MgRhIn<sub>2</sub>(001) slab (Cmcm, No. 63), d<sub>slab</sub> = 16.8 Å by MS-PBEl → electronic density of states near the Fermi level (within about 0.2 eV) 0.492 states/eV per atom
1T-PtS<sub>2</sub>, substitutional Re impurity at the Pt site, 1 of 9 replaced by r2SCAN+rVV10 → calculated largest gap near E<sub>F</sub> 0.572 eV, calculated occupied-unoccupied gap 0.572 eV [measured: undoped PtS2 (P-3m1): band gap 0.95 eV (layer-type structure)]
Ga7BAs4Sb4 (Amm2), Zn substituting for Ga (site 3 of 5), 1 in 14 by r2SCAN → calculated largest gap near E<sub>F</sub> 0.319 eV, calculated occupied-unoccupied gap 0.000 eV
tetragonal Nb<sub>4</sub>N<sub>3</sub>, substitutional Pb impurity at the Nb site (5-fold site), 12.5% Pb substitution by PBEsol+DMFT → maximum dynamically screened moment of a d shell in the paramagnetic state 0.128 Bohr magnetons, largest instantaneous d-electron local moment 1.643 Bohr magnetons
Sb<sub>2</sub>Ge<sub>2</sub>O<sub>7</sub> (C2/m, No. 12) by PBEsol → formation energy per atom -1.52 eV atom⁻¹
Zr3Ag5 (P4/mmm), (110) surface, 7.1 Å film by r2SCAN → mean NN distance 2.870 Å, film thickness t from the outermost nuclear positions 4.764 Å, closest atom–atom distance 2.822 Å
rutile-type RuO<sub>2</sub>, substitutional Zr impurity at the Ru site, 25% Zr substitution by r2SCAN → electronic density of states near the Fermi level (within about 0.4 eV) 0.613 states/eV per atom
Hf<sub>3</sub>ZrTiN<sub>5</sub> (R3m, No. 160), neutral vacant N site (site 2 of 5), 40 atoms per supercell by OFR2 → electronic density of states near the Fermi level (within about 0.4 eV) 0.347 states/eV per atom
A15 Ta3Au (Pm-3n), Hf substituting for Au, 1 in 8 by r2SCAN+SOC → electronic density of states near the Fermi level (within about 0.4 eV) 0.964 states/eV per atom
LaPd<sub>2</sub>GaGe (P4/nmm, No. 129) by PET-OMat-S (machine-learned potential) → lowest zone-center optical phonon frequency (negative if imaginary) 58.48 cm^-1
FeVO<sub>4</sub> (Imma, No. 74) by PBEsol+DMFT → maximum dynamically screened moment of a d shell in the paramagnetic state 4.604 Bohr magnetons, largest instantaneous d-electron local moment 4.647 Bohr magnetons
CaRhZn (Pnma), (110) surface, 11.1 Å film by vdW-DF3-opt1 → calculated band-gap energy 0.00 eV
hexagonal Ta₂WVS₈ (P-6m2) by TM → spin polarization near E<sub>F</sub> -12.87 %, maximum local spin moment 0.896 Bohr magnetons
Cu<sub>3</sub>Al (Pmmn, No. 59), substitutional Mg impurity at the Al site, 1 of 8 replaced by PBEsol → electronic density of states near the Fermi level (within about 0.4 eV) 0.308 states/eV per atom
ordered Sn<sub>0.375</sub>Ge<sub>0.375</sub>Si<sub>0.25</sub> (Pm, No. 6), substitutional Tl impurity at the Sn site (next to 2 Ge, 1 Si and 1 Sn), 1 of 12 replaced by r2SCAN → lattice parameter a 7.319 Å, cell length b 4.201 Å, length of lattice vector c 7.321 Å, average nearest-neighbor distance at the 4-coordinate dopant site 2.637 Å, per-atom volume change ΔV/V<sub>0</sub> 0.211 %
Co<sub>6</sub>GaAl<sub>5</sub> (Cmmm, No. 65), neutral vacant Co site (next to 6 Al and 2 Ga), 36 atoms per supercell by PBEsol (remark: doubtful: the average over energy may be far from the value at the Fermi level itself, and can even change the other way) → electronic density of states near the Fermi level (within about 0.4 eV) 0.463 states/eV per atom
LaZnSi (P6<sub>3</sub>/mmc, No. 194), neutral interstitial C, 36 atoms per supercell by r2SCAN → maximum host-atom displacement 0.264 Å
YMn₂GeSi, (100)-oriented slab, about 8 Å thick by LDA → electronic density of states near the Fermi level (within about 0.2 eV) 0.751 states/eV per atom, spin polarization near E<sub>F</sub> -24.91 %, maximum local spin moment 2.497 Bohr magnetons
L12 CrPt3 (Pm-3m), Ga substituting for Pt, 1 in 24 by PET-OMat-S (machine-learned potential) → substitution energy E<sub>sub</sub> -0.85 eV
CsBH<sub>4</sub>, slab cut parallel to the (001) plane, thickness t ≈ 14 Å (ordered-cell indices) by r2SCAN → electron affinity (EA) 0.84 eV
CoPt<sub>3</sub>Ni<sub>2</sub>(100) slab (C2/m, No. 12), d<sub>slab</sub> = 12.9 Å by PBEsol+SOC → electronic density of states near the Fermi level (within about 0.2 eV) 1.448 states/eV per atom, maximum local spin moment 1.923 Bohr magnetons, maximum absolute local orbital moment 0.122 Bohr magnetons
SrRh<sub>2</sub>Sn<sub>2</sub>(100) slab (P4/nmm, No. 129), d<sub>slab</sub> = 9.0 Å by HSE06 → vacuum work function 3.78 eV
Li<sub>2</sub>CeN<sub>2</sub>(10-11) slab (P-3m1, No. 164), d<sub>slab</sub> = 5.4 Å by r2SCAN → calculated band-gap energy 1.52 eV
SrCuTeO<sub>6</sub> (P312, No. 149), neutral interstitial Li, 27 atoms per supercell by HISS (remark: doubtful: the run may have ended in a false, metastable or unconverged electronic or spin state) → maximum local spin moment 0.875 Bohr magnetons
Mn<sub>3</sub>Si (Fm-3m, No. 225) by HSEsol → electronic density of states near the Fermi level (within about 0.4 eV) 0.300 states/eV per atom, spin polarization near E<sub>F</sub> -94.27 %, maximum local spin moment 1.064 Bohr magnetons [measured: ordered moment 2 μB (Heusler type, for Mn, Mn I site, approximate)]
MnFeS<sub>3</sub> (P2<sub>1</sub>/m, No. 11) by HSE06 (remark: doubtful: it includes the strain energy of another functional's geometry) → formation energy per atom -0.32 eV atom⁻¹
WNi3Zn2 (P4/mmm) by vdW-DF-cx (remark: doubtful: it includes the strain energy of another functional's geometry) → formation energy per atom -0.18 eV atom⁻¹
TiNb<sub>2</sub>N<sub>3</sub> (P-6m2, No. 187), substitutional P impurity at the N site (next to 6 Nb), 1 of 12 replaced by PBEsol → substitution energy E<sub>sub</sub> 3.22 eV
Ti3TaCoAl5 (P4mm), (110) surface, 5.9 Å film by EAM (force field) → γ<sub>surf</sub> 1.20 J m-2
InGa4As2Sb3 (R3m), Ge substituting for Sb (site 3 of 3), 1 in 9 by PBEsol (remark: doubtful: it relaxed to a cell whose proportions differ from the given one's by over 8%) → electronic density of states near the Fermi level (within about 0.4 eV) 0.153 states/eV per atom
Mg<sub>2</sub>Al<sub>2</sub>Se<sub>3</sub>Te<sub>2</sub> (P-3m1, No. 164), 2D form, 2-layer stack by r2SCAN+D4 → VBM depth below vacuum 5.36 eV
Cd3Hg2STe4 (P1), In substituting for Cd (next to 4 Te), 1 in 9 by r2SCAN (remark: doubtful) → substitution energy E<sub>sub</sub> 0.73 eV